First-principles data

r²SCAN predicts that Zn16Hf [Cmcm] has a formation energy of -0.07 eV per atom.
r²SCAN gives PuClF2 [Cmcm] an electron density of states mass of 12 m_e, an effective density of conduction states at 300 K of 1e+21 per cm³, a distance to the next conduction band of its spin of 0.00 eV, a distance to the conduction bottom of the other spin of 1.65 eV, a hole mass of 27 m_e and a hole density of states mass of 15 m_e.
r²SCAN predicts that Nb2YN4 [Cmcm] has an elastic constant (C44) of 154 GPa, an elastic constant (C55) of 138 GPa and an elastic constant (C66) of 188 GPa.
r²SCAN predicts that Co2FeTi3 [P4/mmm] has an interband ε2 (0.5 eV) of 31, an interband ε2 (0.75 eV) of 14, an interband ε2 (1 eV) of 12, an interband ε2 (1.25 eV) of 16, an interband ε2 (1.5 eV) of 20 and an interband ε2 (2 eV) of 24.
r²SCAN+rVV10 predicts that IrRhSr2Ge2 [Ibam] has a formation energy of -0.70 eV per atom.
r²SCAN gives ZnSc2 [P6_3/mmc] a volume of 20.4 Å³ per atom.
r²SCAN predicts that NiZr2SiP [P6_3/mmc] has a states at the Fermi level of 0.50 per eV per atom.
HSE06 predicts that Mg2K4Cs2O5 [C2/m] has a theoretical least direct gap of 3.35 eV and a theoretical band gap with spin-orbit coupling of 3.32 eV.
r²SCAN predicts that Al7Au4Mg3 [C2/m] has an elastic constant (C46) of 0.4 GPa.
r²SCAN gives Ru4TiSc3 [R-3m] a resistivity times mean free path along worst axis of 8.31 ×10⁻¹⁶ Ω m².
r²SCAN predicts that EuBN2 [R-3c] has a nearest neighbours (B–N) of 1.46 Å and a nearest neighbours (Eu–N) of 2.46 Å.
r²SCAN predicts that Pd2SrP3 [P2_1/c] has an electron mass (along b) of 0.41 m_e, an electron mass (at 7° from [10−1]) of 0.69 m_e and an electron mass (at 24° from [101]) of 0.83 m_e.
r²SCAN+rVV10 predicts that Cu2GeTe2Se [Imm2] has a states at the Fermi level per eV per atom of its element (Cu 3d) of 0.15, a states at the Fermi level per eV per atom of its element (Ge 4s) of 0.048, a states at the Fermi level per eV per atom of its element (Ge 4p) of 0.095, a states at the Fermi level per eV per atom of its element (Te 5s) of 0.005, a states at the Fermi level per eV per atom of its element (Te 5p) of 0.26 and a states at the Fermi level per eV per atom of its element (Se 4p) of 0.15.
r²SCAN+rVV10 gives CsRbGeOSeS [C2/m] a mean Bader charge (Cs) of 0.83 e, a mean Bader charge (Rb) of 0.82 e, a mean Bader charge (Ge) of 1.73 e, a mean Bader charge (O) of -1.30 e, a mean Bader charge (Se) of -0.99 e and a mean Bader charge (S) of -1.08 e.
r²SCAN predicts that Sn3AlPd12 [P4/mmm] has an electrons per atom (filled shells, Sn 5p) of 2.4 and a band centre from the Fermi level (filled shells, Sn 5p) of -4.19 eV.
r²SCAN+rVV10 gives C12H9BrClN3O4 [P-1] an electron density of states mass of 15 m_e, an effective density of conduction states at 300 K of 1.5e+21 per cm³, a distance to the next conduction band of 0.14 eV, a hole mass of 49 m_e, a hole density of states mass of 19 m_e and an effective density of valence states at 300 K of 2.1e+21 per cm³.